1. gas-phase bond cleavage in SnF2(OH)2⁻ yielding SnF(OH)2 + F⁻: ωB97M-V//ωB97X-D3(BJ) (remark: not checked against measurements) ΔE_diss(0 K) 3.11 eV
2. gas-phase bond cleavage in CoO(OH)2⁻ yielding Co(OH)2 + O⁻: ωB97M-V//ωB97X-D3(BJ) (remark: not checked against measurements; unsure, as CCSD(T) disagrees) ΔE_diss(0 K) 3.79 eV
3. gas-phase reaction SiH2(OH2)⁻ (weakly bound complex) → SiH2⁻ + H2O: ωB97M-V//ωB97X-D3(BJ) (remark: not checked against measurements) ΔE_diss(0 K) 0.43 eV
4. gas-phase dissociation SnCl(OMe)⁻ → SnCl⁻ + OCH3: ωB97M-V//ωB97X-D3(BJ) (remark: not checked against measurements) ΔE_diss(0 K) 3.16 eV
5. the gas-phase dissociation GaOI⁺ → GaO⁺ + I: ωB97M-V//ωB97X-D3(BJ) (remark: not checked against measurements; unsure, as CCSD(T) disagrees) ΔE_diss(0 K) 2.65 eV
6. gas-phase dissociation PCl2(SMe)⁻ → PCl2⁻ + SMe: ωB97M-V//ωB97X-D3(BJ) (remark: not checked against measurements) ΔE_diss(0 K) 2.16 eV
7. gas-phase bond cleavage in GaI3⁻ yielding GaI2 + I⁻: ωB97M-V//ωB97X-D3(BJ) (remark: not checked against measurements) ΔE_diss(0 K) 1.94 eV
8. anion dissociation (TeBr(NH2)⁻ → Te(NH2)⁻ + Br, gas phase): ωB97M-V//ωB97X-D3(BJ) (remark: not checked against measurements) ΔE_diss(0 K) 2.22 eV
9. reaction TiF2⁺(g) → TiF⁺(g) + F(g): ωB97M-V//ωB97X-D3(BJ) (remark: not checked against measurements) ΔE_diss(0 K) 5.37 eV
10. gas-phase reaction Zr(SiH3)Cl3⁻ → ZrCl3⁻ + SiH3: ωB97M-V//ωB97X-D3(BJ) (remark: not checked against measurements; a ground state's spin is unsure) ΔE_diss(0 K) 2.80 eV
11. gas-phase dissociation TaF5(OMe2)⁻ → TaF4(OMe2) + F⁻: ωB97M-V//ωB97X-D3(BJ) (remark: not checked against measurements) ΔE_diss(0 K) 3.46 eV
12. gas-phase dissociation WF5(NHtBu)⁻ → WF4(NHtBu)⁻ + F: ωB97M-V//ωB97X-D3(BJ) (remark: not checked against measurements) ΔE_diss(0 K) 5.44 eV
13. dissociation of gaseous SnCl3(O2CH)⁻ into SnCl3 and O2CH⁻: ωB97M-V//ωB97X-D3(BJ) (remark: not checked against measurements) ΔE_diss(0 K) 2.55 eV
14. gas-phase dissociation Co(C2Me2)(CO)(NO)⁺ → Co(CO)(NO) + MeC≡CMe⁺, C2Me2: 2-butyne: ωB97M-V//ωB97X-D3(BJ) (remark: not checked against measurements; spin-contaminated) ΔE_diss(0 K) 3.86 eV
15. gas-phase dissociation SiH2(OEt)2⁺ → SiH2(OEt)⁺ + OEt: ωB97M-V//ωB97X-D3(BJ) (remark: not checked against measurements; a structure keeps a stray imaginary mode) ΔE_diss(0 K) 2.15 eV
16. gas-phase dissociation SiMe(NC4H8)⁺ → Si(NC4H8)⁺ + CH3, ligand: pyrrolidino: ωB97M-V//ωB97X-D3(BJ) (remark: not checked against measurements) ΔE_diss(0 K) 1.78 eV